DFT results

With PBEsol, we obtain for the (110) surface of NiBiO4 (I41md) (7.1 Å film) (remark: doubtful) an electron work function of 6.44 eV.

With PBEsol, we obtain for the TbScGe (100) surface (I4/mmm) (8.4 Å thick film) an electron work function of 3.28 eV.

Calculations on the MoSi2-type Au₂Al (101) surface (9.3 Å thick film) with r2SCAN yield an electron work function of 4.60 eV.

Calculations on the WRu₂Al (110) surface (Fm-3m) (4.3 Å thick film) with r2SCAN yield an electron work function of 4.77 eV.

Calculations on the NiBi₂ (110) surface (Pa-3) (9.2 Å thick film) with r2SCAN+rVV10 yield an electron work function of 4.13 eV.

Calculations on the Pt₅Al (110) surface (P4/mmm) (5.9 Å thick film) with r2SCAN+SOC yield an electron work function of 5.35 eV.

Calculations on the (010) surface of BaIn4Sb2 (C2/m) (10.2 Å film) with PBEsol yield an electron work function of 3.75 eV.

Calculations on the Ti₆Sn₂O (111) surface (Fm-3m) (9.5 Å thick film) with PBEsol yield an electron work function of 4.33 eV.